Calculated properties

When trigonal Ge₅Si₃ (P3m1, no. 156) ((0001) in-plane biaxial strain of +2.4%, no out-of-plane cell relaxation) is calculated with r2SCAN, the strain energy per atom is 15.15 meV/atom and the mean in-plane stress (negative in compression) is 4.590 GPa.

When monoclinic WSi₃O₈ (C2, no. 5) (+2% [001] uniaxial strain, lateral dimensions fixed) is calculated with PBEsol, the strain energy per atom is 1.369 meV/atom and the uniaxial stress (tension positive) is 1.760 GPa.

We ran PBE on monoclinic CoFe₇ (C2/m, no. 12) (+3% [001] uniaxial strain, lateral dimensions fixed) (remark: doubtful) and found that its strain energy per atom is 7.885 meV/atom.

When monoclinic NbTaO₅ (Pm, no. 6) (+2% [001] uniaxial strain, lateral dimensions fixed) is calculated with LDA, the strain energy per atom is 5.739 meV/atom and the uniaxial stress (tension positive) is 7.043 GPa.

When monoclinic Ga₃In₅P₃Sb₅ (Pm, no. 6) ((100) in-plane biaxial strain of +2.4%, no out-of-plane cell relaxation) is calculated with r2SCAN, the strain energy per atom is 11.91 meV/atom and the mean in-plane stress (negative in compression) is 2.658 GPa.

We ran PET-MAD-S 1.6 (machine-learned potential) on HfTeF2 (P4/mmm) (+2% biaxial strain in the (001) plane, other dimensions held) and found that its strain energy per atom is 13.03 meV/atom and its mean in-plane stress (negative in compression) is 4.137 GPa.

We ran PBE on orthorhombic palladium monogermanide (-2.25% [001] uniaxial strain, lateral dimensions fixed) and found that its strain energy per atom is 5.155 meV/atom and its uniaxial stress (tension positive) is -4.359 GPa.

We ran PBEsol on hexagonal LaH₂F (P6/mmm, no. 191) (uniaxial [11-20] strain of -1%) and found that its strain energy per atom is 0.537 meV/atom and its uniaxial stress (tension positive) is -0.995 GPa.

When zinc-blende ZnS (F-43m, no. 216) (under +2.4% shear between [001] and [110]) is calculated with PBE+D4, the strain energy per atom is 2.012 meV/atom and the tangential stress is 1.186 GPa.

When tetragonal NbTaK₂O₆ (P4mm, no. 99) (uniaxial [100] strain of -0.75%) is calculated with PET-MAD-S 1.6 (machine-learned potential), the strain energy per atom is 0.668 meV/atom and the uniaxial stress (tension positive) is -2.231 GPa.

When CsRbSc2Se4 (C2/m) (-1% uniaxial strain along [001]) is calculated with SevenNet-0 (machine-learned potential), the strain energy per atom is 0.441 meV/atom and the uniaxial stress (tension positive) is -0.482 GPa.

We ran PET-OMAD-S (machine-learned potential) on tetragonal AlTc₂ (I4/mmm, no. 139) (-2.25% [001] uniaxial strain, lateral dimensions fixed) and found that its strain energy per atom is 5.901 meV/atom and its uniaxial stress (tension positive) is -6.336 GPa.

We ran GFN1-xTB (tight binding) on rhombohedral GaIn₃P₄ (R3m, no. 160) (uniaxial [0001] strain of -1%) and found that its strain energy per atom is 0.750 meV/atom and its uniaxial stress (tension positive) is -0.971 GPa.

We ran PET-MAD-S 1.6 (machine-learned potential) on a sheet of C (-3% biaxial strain in its plane) and found that its strain energy per atom is 67.91 meV/atom and its mean in-plane 2D stress (positive = tensile) is -15.76 N/m.

When orthorhombic NiPdPtFe₉ (Amm2, no. 38) ((100) in-plane biaxial strain of -4.5%, no out-of-plane cell relaxation) is calculated with EAM (force field), the strain energy per atom is 47.58 meV/atom and the mean in-plane stress (negative in compression) is -15.55 GPa.

When a nanosheet of PtZrS₄ (εxx = +1.6%, other strain components zero, x ∥ shortest lattice vector) is calculated with GFN1-xTB (tight binding), the strain energy per atom is 1.796 meV/atom and the 2D uniaxial stress σ (positive in tension) is 0.960 N/m.